Computed values

| Crystal | Symmetry | System | Theory | Result |
|---|---|---|---|---|
| Au2AgSn2 | P3m1 | on the lattice of Pd2AgSn2 | SCAN+rVV10 | average DOS within approximately ±0.2 eV of the Fermi level 0.351 states/eV per atom |
| LaCo2B2 | I4/mmm | - | r²SCAN | average DOS within approximately ±0.2 eV of the Fermi level 0.416 states/eV per atom; Drude ħω_p (rms average over x, y and z) 3.818 eV; Drude ħω_p (ab-plane component) 3.577 eV; c-axis unscreened plasma energy 4.261 eV; ρ × λ (directional average) 14.76 10⁻¹⁶ Ω m²; (ρλ)_ab 16.54 10⁻¹⁶ Ω m² |
| TaNbPt2 | C2/m | +2.4% biaxial strain in the (001) plane, other dimensions held | BEEF-vdW | average DOS within approximately ±0.2 eV of the Fermi level 0.949 states/eV per atom; E<sub>strained</sub> − E<sub>unstrained</sub> 29.27 meV/atom; mean biaxial stress (tension positive) 11.15 GPa |
| tetragonal Zr<sub>4</sub>Zn<sub>3</sub>In | P4/mmm | - | BEEF-vdW | average DOS within approximately ±0.2 eV of the Fermi level 0.778 states/eV per atom |